Simulation summary

transition-state theory on RPBE with r2SCAN+rVV10's prefactor run on single Al adatom at a B-type step on Al(111) with 50% Cu in the edge row, at every other site (remark: the same calculation in r2SCAN+rVV10 missed its lab check on barriers; the added element's arrangement is assumed; only a scale, as the barrier is under 3 kT) finished: terrace hopping rate per path at 400 °C = 2.9e+11 s⁻¹
transition-state theory on r2SCAN+rVV10 run on single Ni adatom at a square-microfacet (A-type) step on the Ag(111) surface (remark: this method missed its lab check on barriers; functionals disagree on its spin; only a scale, as the barrier is under 3 kT) finished: terrace hopping rate per path at 100 °C = 1.8e+11 s⁻¹, terrace hopping rate per path at 250 °C = 3.6e+11 s⁻¹, terrace hopping rate per path at 400 °C = 5.4e+11 s⁻¹
transition-state theory on PBEsol run on single zinc adatom at a close-packed step of V(110) (remark: the same calculation in r2SCAN+rVV10 missed its lab check on barriers) finished: terrace hopping rate per path at 25 °C = 3.5e+10 s⁻¹
transition-state theory on PBEsol run on single cobalt adatom at a close-packed step of Rh(100) (remark: the same calculation in r2SCAN+rVV10 missed its lab check on barriers) finished: terrace hopping rate per path at 25 °C = 0.00080 s⁻¹, terrace hopping rate per path at 100 °C = 1.1 s⁻¹, terrace hopping rate per path at 250 °C = 4200 s⁻¹, terrace hopping rate per path at 400 °C = 410000 s⁻¹